Calculated properties

ScYLa2O6 (Amm2, no. 38) by MACE-MPA-0 (machine-learned potential) → incompressibility 124 GPa
Sn4CuFe6 (R-3m, no. 166) by PET-OMat-S (machine-learned potential) → incompressibility 91 GPa
Ni5Pt3Ge3Si5 (Pm, no. 6) by SevenNet-l3i5 (machine-learned potential) → incompressibility 159 GPa
wurtzite CdTe by GGA-PBE → incompressibility 35 GPa; vs experiment: CdTe (4-coordinated): bulk modulus 42 GPa
Na3F2Cl (C2/c, no. 15) by PET-MAD-S 1.6 (machine-learned potential) → incompressibility 24 GPa
AlNi6Cr (P4/mmm, no. 123) by MACE-MPA-0 (machine-learned potential) → incompressibility 184 GPa
ordered In0.625Ga0.375Te0.375Se0.625 (Cm, no. 8) by SevenNet-l3i5+D3(BJ) (machine-learned potential) → incompressibility 25 GPa
Zn4SnSiO8 (P2/m) by rigid-ion Morse (force field) → incompressibility 157 GPa
NbZrO4 (Pmc2_1, no. 26) by MACE-MPA-0 (machine-learned potential) → incompressibility 141 GPa
ScRh6AsP3 (P-6) by MACE-MPA-0 (machine-learned potential) → incompressibility 181 GPa
Ga3V3N8 (P-6) by PET-OMAD-S (machine-learned potential) → incompressibility 157 GPa
L12 Pt3Mn (Pm-3m, no. 221) by GGA-PBEsol → incompressibility 253 GPa
2H-WTe2 by optB88-vdW → incompressibility 37 GPa
Al2Ga5PAs6 (R3m, no. 160) by SevenNet-0 (machine-learned potential) → incompressibility 64 GPa
Al4Se3S (Cm) by PET-OMat-S+D3(BJ) (machine-learned potential) → incompressibility 29 GPa
ordered Ta0.75Nb0.25W0.25Mo0.75 (Cmm2, no. 35) by PET-OMAD-S (machine-learned potential) → incompressibility 218 GPa